With PBE0-D3(BJ)/SMD//B3LYP-D4, we obtain for the SiF3-OGe(OH)3 + OH⁻ reaction (aqueous, Si-O cleavage, SiGe oxide cluster model) (3 extra explicit H2O, [etchant] = 1 M, associative pathway) (remark: this method missed its lab check) a ΔG‡ at 25 °C (maximum rise in G from the reactants or any prior minimum) of 70.2 kJ mol⁻¹ and a log10(k_Eyring/s⁻¹) per bond at 25 °C with 1 mol/L etchant of 0.5. With PBE0-D3(BJ)/SMD//B3LYP-D4, we obtain for Si-H scission by OH⁻ (aq., SiH2(GeH3)-H cluster for SiGe) (with 3 extra explicit water molecules and 1 M etchant, via an associative route other than the lowest route identified) (remark: this method missed its lab check) a ΔG‡ at 25 °C (maximum rise in G from the reactants or any prior minimum) of 79.9 kJ mol⁻¹. With r2SCAN-D4/SMD//B3LYP-D4, we obtain for HF2⁻-mediated Ta–O bond breaking with NH4⁺ participation in the Ta2O5 model compound TaO(OH)2-OTaO(OH)2 in water (3 more waters included explicitly, 1 mol dm⁻³ etchant with its components already associated, metal first takes up the new ligand) (remark: this method missed its lab check; rough, as its top isn't a saddle; the metal has fewer neighbors than in many solids, so may react far more easily than its film; the metal may hold too few waters; ωB97M-V's barriers on metals are below measured ones; forms with a further bridge, which can be much lower, were left out) a ΔG‡ at 25 °C (maximum rise in G from the reactants or any prior minimum) of 67.6 kJ mol⁻¹ and a log10 k (Eyring, per bond, k in s⁻¹, 25 °C, 1 M preassociated etchant) of 1.0. Calculations on the breaking of the Si-N bond by F⁻(aq) in silicon nitride modeled as the cluster Si(NHSiH3)2(NH2)-NHSiH3 (3 extra explicit H2O, [etchant] = 1 M, associative pathway) with ωB97M-V/SMD//B3LYP-D4 (remark: this method missed its lab check; ωB97M-V's Si-N barriers are far below those from measured etch rates) yield a ΔG‡ at 25 °C (maximum rise in G from the reactants or any prior minimum) of 77.3 kJ mol⁻¹, a log10(k_Eyring/s⁻¹) per bond at 25 °C with 1 mol/L etchant of -0.7 and a log_10 of the per-bond second-order Eyring rate constant (M⁻¹ s⁻¹) at 25 °C in the dilute limit of -0.7. With LC-ωPBE-D3(BJ)/SMD//B3LYP-D4, we obtain for the aqueous cleavage of the Ge-O bond of Ge(GeH3)3-OH (a cluster model of germanium) by F⁻ (3 extra explicit H2O, [etchant] = 1 M, associative pathway) (remark: this method missed its lab check) a ΔG‡ at 25 °C (maximum rise in G from the reactants or any prior minimum) of 79.9 kJ mol⁻¹ and a log10(k_Eyring/s⁻¹) per bond at 25 °C with 1 mol/L etchant of -1.2. With ωB97M-V/C-PCM//B3LYP-D4, we obtain for NH3-mediated In–P bond hydrolysis in In(OH)2(H2O)–PH2 (InP cluster model) in water (reactants plus 3 explicit H2O, etchant conc. 1 M, hydrolysis route) (remark: this method missed its lab check; the metal has fewer neighbors than in many solids, so may react far more easily than its film; the metal may hold too few waters; ωB97M-V's barriers on metals are below measured ones) an activation free energy at 25 °C (largest rise from the reactants or any earlier minimum, on or off the pathway) of 105.8 kJ mol⁻¹ and a log10(k_Eyring/s⁻¹) per bond at 25 °C with 1 mol/L etchant of -5.8. Calculations on the aqueous cleavage of the Si-O bond of SiF2-O in the ring SiF2O(SiH2O)2 (a cluster model of strained SiO2) by F⁻ (3 further explicit waters, etchant at 1 mol/L, associative path) with DLPNO-CCSD(T)/CBS//B3LYP-D4 plus ωB97M-V/SMD solvation (remark: this method missed its lab check) yield a ΔG‡ at 25 °C (maximum rise in G from the reactants or any prior minimum) of 48.7 kJ mol⁻¹ and a log10(k_Eyring/s⁻¹) per bond at 25 °C with 1 mol/L etchant of 4.3. Calculations on the Si–Si bond-breaking reaction of NH4⁺/F⁻ with Si(SiH3)F2-SiH3, a cluster model for silicon, in water (associative reaction path, 1 M etchant as a preformed complex, 3 added explicit waters) with DLPNO-CCSD(T)/CBS//B3LYP-D4 plus ωB97M-V/SMD solvation (remark: this method missed its lab check) yield a ΔG‡ at 25 °C (maximum rise in G from the reactants or any prior minimum) of 63.4 kJ mol⁻¹ and a log10 k (Eyring, per bond, k in s⁻¹, 25 °C, 1 M preassociated etchant) of 1.7. Calculations on the aqueous oxidation of the Si-Si bond of SiH2(SiH3)-SiH3 (a cluster model of silicon) by H2O2 (3 further explicit waters, etchant at 1 mol/L, a second alternative to the lowest path found, one-step oxidation) with PBE0-D3(BJ)/SMD//B3LYP-D4 (remark: this method missed its lab check) yield a ΔG‡ at 25 °C (maximum rise in G from the reactants or any prior minimum) of 123.1 kJ mol⁻¹. With LC-ωPBE-D3(BJ)/SMD//B3LYP-D4, we obtain for the aqueous cleavage of the Si-Cl bond of Si(OSiH3)(OH)2-Cl (a cluster model of SiO2 with leftover Cl) by OH⁻ (3 further explicit waters, etchant at 1 mol/L, direct path with no adduct) (remark: this method missed its lab check) a ΔG‡ at 25 °C (maximum rise in G from the reactants or any prior minimum) of 49.9 kJ mol⁻¹ and a log10(k_Eyring/s⁻¹) per bond at 25 °C with 1 mol/L etchant of 4.0. Calculations on the aqueous cleavage of the Si-Si bond of SiH2(OH)-Si(GeH3)3 (a cluster model of SiGe) by water (3 further explicit waters, in pure water, direct path with no adduct) with ωB97M-V/SMD//B3LYP-D4 (remark: this method missed its lab check) yield a ΔG‡ at 25 °C (maximum rise in G from the reactants or any prior minimum) of 89.2 kJ mol⁻¹ and a log10 of the Eyring rate constant per bond (s⁻¹) in pure water at 25 °C of -2.8. Calculations on Y-O bond breaking by HF(aq) in Y2O3 modeled as an YCl2(H2O)-OY(OH)2(H2O) cluster (plus 3 explicit H2O, etchant conc. 1 M, route beginning with attachment of the incoming group to the metal) with r2SCAN-D4/SMD//B3LYP-D4 (remark: this method missed its lab check; the metal has fewer neighbors than in many solids, so may react far more easily than its film; the metal may hold too few waters; ωB97M-V's barriers on metals are below measured ones; forms with a further bridge, which can be much lower, were left out) yield a ΔG‡ at 25 °C (maximum rise in G from the reactants or any prior minimum) of 38.6 kJ mol⁻¹ and a log10(k_Eyring/s⁻¹) per bond at 25 °C with 1 mol/L etchant of 6.0.